Simulation summary

compound & system & functional & remark & result \\
\hline
amorphous Al2O3 with 7.2×10¹⁴ OH/cm² & reaction O-[C4H12NSi]* + Mo(NtBu)2(NMe2)2 → O-Mo(NtBu)2(NMe2)* + [C4H12NSi]NMe2 (Mo(NtBu)2(NMe2)2 = bis(tert-butylimido)bis(dimethylamido)molybdenum) at a full inhibitor layer of bis(dimethylamino)dimethylsilane (bound by SiMe2(NMe2)2 + H* → SiC4H12N* + C2H7N; 1.8 per nm²), less one molecule per cell,, 1.11 nm² cell, gas at 10 Pa & transition-state theory on optB88-vdW//r2SCAN+rVV10 & not checked against measurements; an unconfirmed saddle; crowded by its periodic images; one patch of a glass that a learned potential made; other bonds change too; the slab has a lower form; with estimated vibrations & log10[k(250 °C)/s⁻¹] for the adsorbed precursor state reacting -8.3 \\
Ti(NMe2)4 adsorbed on bare Cu(111) & coverage 0.67 per nm², intact & rev-vdW-DF2 & - & closest bonding distance of adsorbate N to surface Cu 2.15 Å \\
Ni(tmeda)Cl2 adsorbed on Ni/Si-terminated NiSi(111) precovered with 2.6 Si per nm² & 1.54 nm² cell, tmeda: tetramethylethylenediamine & rev-vdW-DF2 & an adsorbed state may be short-lived & longest nickel-chlorine bond length in the adsorbate 2.26 Å \\
wurtzite AlN with 4.17% Y on the cation sublattice & stress-free, one quasi-random Al46Y2N48 cell, uniform polarization reversal through the layered hexagonal structure & DFT (LDA) & not checked against measurements & ΔEsw (switching barrier) 188.6 meV per formula unit; energy of the polarization-reversed state with respect to the starting state, for a fixed dopant arrangement 0.0 meV per formula unit \\
amorphous Si2N2O slab bearing NH2 (1.7 nm⁻²), OH (3.4 nm⁻²) and NH (3.4 nm⁻²) & reaction O-H* + SiH3Cl → O-SiH3* + HCl, 1.18 nm² cell, gas at 10 Pa & transition-state theory on HSE06-D3(BJ)//r2SCAN+rVV10 & r2SCAN+rVV10 missed its lab check on sticking probabilities; its edge-sharing tetrahedra may be unusually reactive; one patch of a glass that a learned potential made; the slab has a lower form; with estimated vibrations & log10 of the site-normalized net reaction rate in s⁻¹ at 150 °C, with competing channels neglected -2.2; log10 of the site-normalized net reaction rate in s⁻¹ at 250 °C, with competing channels neglected -1.7; log10 of the site-normalized net reaction rate in s⁻¹ at 350 °C, with competing channels neglected -1.4; log10 of the site-normalized net reaction rate in s⁻¹ at 450 °C, with competing channels neglected -1.1 \\
amorphous In-Ga-Zn oxide (In:Ga:Zn = 1:1:2) & O atom (neighbours Ga at 1.82 Å (which has 4 O), Zn at 1.94 Å (4 O), In at 2.10 Å (5 O)), defect-free, quenched sample 2, 1 eV broadening, energy scale calibrated to ZnO's measured peak & LAK with a full core hole on r2SCAN geometries & such values missed their lab check; a learned potential made the glass & O K-edge absorption threshold (taken at a cross-section of 0.25 Mb) 532.00 eV; O K-edge XAS centroid (528–548 eV) 538.45 eV; location of the 1st of 3 maxima in the O K-edge absorption cross-section 534.4 eV; photon energy of O K-edge absorption peak 2 of 3 536.3 eV; E_peak (O K-edge absorption, peak 3 of 3) 540.2 eV \\
the reaction CH2OH* → CHOH* + H* on Si-terminated IrSi(011) (axes b < a < c) & - & RPBE//rev-vdW-DF2 & - & energy barrier for the surface reaction from the adsorbed initial state 0.52 eV \\
α-quartz SiO2(0001) with 9.7 geminal silanols per nm², after adsorbing 2.8 HCl per nm² & removal of one surface atom as H2O(g), 1.44 nm² cell & HSE06//r2SCAN+rVV10 & not checked against measurements; an upper bound & lowest-energy removal cost among the sites examined, any ligands taken off the surface 0.75 eV \\
amorphous InGaZnO4 of low density (4.75 g/cm³) & In atom (bonded to 5 O; 3.73 Å from the defect) at interstitial H (charge +1; as a hydroxyl; nearest metals Ga at 2.4 Å, In at 2.7 Å, Zn at 2.9 Å, In at 2.9 Å and Zn at 3.2 Å) & LAK on r2SCAN geometries & such values missed their lab check, which had only other elements; a learned potential made the glass & ¹¹⁵In quadrupolar coupling constant C_Q 228 MHz \\
InP & Au(In), neutral, 2 unpaired electrons, 1e20 defects/cm³ & HSE06 (partly with r2SCAN force constants) + T-matrix and Boltzmann transport & the same calculation in r2SCAN missed its lab check; leaves out scattering by the defect's spin or reorientation; from a small supercell, whose images affect the defect strongly & average phonon-defect scattering rate at 0.5 THz 14 ns⁻¹; average phonon-defect scattering rate at 1 THz 130 ns⁻¹; average phonon-defect scattering rate at 1.5 THz 88 ns⁻¹; average phonon-defect scattering rate at 2 THz 59 ns⁻¹; average phonon-defect scattering rate at 3 THz 43 ns⁻¹ \\
gaseous ZnH(OSiMe3) & name: hydrido(trimethylsiloxo)zinc & ωB97M-V without VV10//ωB97X-D3(BJ) & not checked against measurements & static electronic polarizability (αxx + αyy + αzz)/3 13.4 Å^3 \\
reaction 11/3 TiSi2(s) + Ti(C6H6)2(g) → 22/3 SiC(s) + 14/3 TiC(s) + 6 H2(g) & - & optB88-vdW//rev-vdW-DF2 & this method missed its lab check, putting depositions too far uphill & electronic reaction energy ΔEr -8.57 eV; ΔG at 200 °C with each gas at 1 bar -12.06 eV; ΔG at 300 °C with each gas at 1 bar -12.50 eV; ΔG at 400 °C with each gas at 1 bar -12.94 eV \\
amorphous indium gallium zinc oxide with an atomic ratio of In:Ga:Zn = 2:1:2 & O atom (bonded to 1 Ga and 2 Zn; 3.47 Å from the defect) at an O vacancy holding one H (charge +1; as H on metal; the missing O was bonded to 1 In and 2 Ga; nearest metals Ga at 2.1 Å, Ga at 2.4 Å, In at 2.7 Å, Zn at 3.2 Å and Zn at 3.2 Å) & HSE06 on r2SCAN geometries & such values missed their lab check; a learned potential made the glass & ¹⁷O quadrupole coupling C_Q (eQV_zz/h) 5.87 MHz \\
bare cubic TaN(100), distorted & F atom (bonded to Mo, and to Ta of the surface; one of 4 alike) of intact adsorbed MoF6, coverage 0.65 per nm² & PBEsol ΔSCF on r2SCAN+rVV10 geometries & not checked against measurements; the thin slab distorts; the surface is metastable, as it has a lower form; the slab is probably too thin, so it may be 0.4 eV off; at best metastable, as a reacted form is lower & F 1s binding energy shift relative to F bonded to Mo in gas-phase MoF6 (work function of the adsorbate-free surface added) -4.72 eV \\
tetragonal (P42/nmc) ZrO2 with Cr on 6.25% of the cation sites and compensating vacancies on 1.56% of the O sites & stress-free, one quasi-random Zr30Cr2O63 cell & HSE06 on r2SCAN+rVV10 geometries & the same calculation in r2SCAN+rVV10 missed its lab check & total energy difference with respect to the polar Pca2_1 polymorph 25.8 meV per formula unit \\
bare W(110) & reaction HfCp2Cl2 → Hf(C5H5)2Cl* + Cl* (HfCp2Cl2 = dichlorobis(cyclopentadienyl)hafnium) at a full inhibitor layer of bis(dimethylamino)dimethylsilane (bound by SiMe2(NMe2)2 → SiC4H12N* + C2H6N*; 1.3 per nm²), 1.48 nm² cell, gas at 10 Pa & transition-state theory on r2SCAN+rVV10 & not checked against measurements; a product has no bond to the surface, and might desorb; its electronic state is in doubt; the inhibitors move aside, over an unknown barrier; the product can fall back, so it assumes a further step that takes 1 s; with estimated vibrations & log10 of the site-normalized net reaction rate in s⁻¹ at 150 °C, with competing channels neglected -19.7; log10 of the site-normalized net reaction rate in s⁻¹ at 250 °C, with competing channels neglected -18.8; log10 of the site-normalized net reaction rate in s⁻¹ at 350 °C, with competing channels neglected -18.2 \\